Calculated properties

formula & space group & case & method & work function [eV] \\
\hline
orthorhombic ScC & Pnma, no. 62 & (001) surface & DFT-r2SCAN & 3.46 \\
ThCu2Ge2 & C2/m & (40-1) surface & DFT-r2SCAN & 3.79 \\
trigonal PtAg$_2$ & P$\bar{3}$m1, no. 164 & (0001) surface & DFT-r2SCAN & 4.70 \\
rhombohedral KV$_2$Te$_3$ & R$\bar{3}$m, no. 166 & (01$\bar{1}$5) surface & r2SCAN+rVV10 & 3.74 \\
cubic AgCu4Nd (110) & F-43m, no. 216 & - & r2SCAN+rVV10 & 3.80 \\
cubic ScNi$_4$Sn & F$\bar{4}$3m, no. 216 & (110) surface, no spin & DFT-r2SCAN & 4.19 \\
cubic TiVRe$_2$ & Fm$\bar{3}$m, no. 225 & (211) surface & DFT-r2SCAN & 4.15 \\
orthorhombic Pt$_2$Ge$_3$ & Pnma, no. 62 & (201) surface & DFT-r2SCAN & 4.67 \\
Tb3Au3Ga8 & Immm & (112) surface & DFT-r2SCAN & 3.95 \\
rhombohedral Nb$_3$N$_2$ & R$\bar{3}$c, no. 167 & (10$\bar{1}$1) surface & DFT-r2SCAN & 3.28 \\
DyP & Fm-3m & (100) surface & DFT-PBEsol & 4.18 \\
monoclinic Tb$_2$Ir$_2$Ge & C2/c, no. 15 & (101) surface & DFT-r2SCAN & 3.62 \\
orthorhombic Sc$_2$Ir$_3$Al & Cmmm, no. 65 & (131) surface & DFT-r2SCAN & 4.35 \\
orthorhombic Ti$_5$Ge$_4$ & Pnma, no. 62 & (010) surface & DFT-r2SCAN & 4.97 \\
tetragonal Fe$_5$CoGa$_2$ & P$\bar{4}$m2, no. 115 & (111) surface & DFT-r2SCAN & 4.35 \\
rhombohedral Sc$_2$Ni$_3$Ir & R$\bar{3}$m, no. 166 & (20$\bar{2}$5) surface, no spin & DFT-r2SCAN & 3.67 \\
hexagonal ordered Cs$_{0.75}$K$_{0.25}$ & P6$_3$/mmc, no. 194 & (21$\bar{3}$1) surface & r2SCAN+rVV10 & 2.02 \\
hexagonal LaTiGe$_3$ & P6$_3$/mmc, no. 194 & (11$\bar{2}$0) surface & DFT-r2SCAN & 4.20 \\
Ti3B2 & P4/mbm & (111) surface & DFT-PBEsol & 3.69 \\
rhombohedral Ta$_2$VC$_2$ & R$\bar{3}$m, no. 166 & (01$\bar{1}$5) surface & DFT-r2SCAN & 4.29 \\
orthorhombic MnB$_4$ & Pnnm, no. 58 & (101) surface & DFT-r2SCAN & 4.92 \\
orthorhombic YFe$_2$SiC & Cmcm, no. 63 & (110) surface & r2SCAN+rVV10 & 2.99 \\
MgZn2-type YRu$_2$ & - & (21$\bar{3}$0) surface & r2SCAN+rVV10 & 3.73 \\
Co3Be5 & Cmmm & (100) surface, no spin & DFT-r2SCAN & 4.59 \\